{"formula": "cubic scandium sesquioxide", "sg": "Ia-3", "case": "interstitial F atom", "xc": "r2SCAN", "remark": "the guest may have taken a host atom's site", "Bader charge of the F atom (defect charge +1) [e]": -0.83}
{"formula": "MgZnO2", "sg": "Pmc2_1", "case": "O-site F, an ordered alloy, on the 2a site with 2 Mg + 2 Zn neighbours at a mean 1.98 Å", "xc": "r2SCAN", "Bader charge of the F atom (defect charge +1) [e]": -0.90}